Simulation summary

formula	system	method	remark	result
Ni(CH2CHCH2)2 adsorbed on the N(CH3)2-precovered Si-terminated NiSi2(111) surface (2.6 N(CH3)2/nm²)	cell cross-section 1.15 nm^2	rev-vdW-DF2	-	shortest Ni–Si bond length between adsorbate and surface 2.36 Å; shortest bond between an Ni atom of the adsorbate and an Ni atom of the surface 2.54 Å; shortest C–Si bond length between adsorbate and surface 1.93 Å; r_max(Ni–C), adsorbate-internal bonds 2.22 Å; largest C-C bond length inside the adsorbate 1.49 Å
Ni(Me-amd)2 adsorbed on Ni/Si-terminated NiSi(111) precovered with 3.9 CH3 per nm²	1.54 nm² cell, Me-amd: N,N'-dimethylacetamidinate	rev-vdW-DF2	the layer rearranges into a higher form than its reference, and a lower one may exist	shortest Ni–Si bond length between adsorbate and surface 2.18 Å; shortest bond between an Ni atom of the adsorbate and an Ni atom of the surface 2.66 Å; shortest N–Si bond length between adsorbate and surface 1.82 Å; r_max(Ni–N), adsorbate-internal bonds 1.98 Å; r_max(C–N), adsorbate-internal bonds 1.47 Å; largest C-C bond length inside the adsorbate 1.51 Å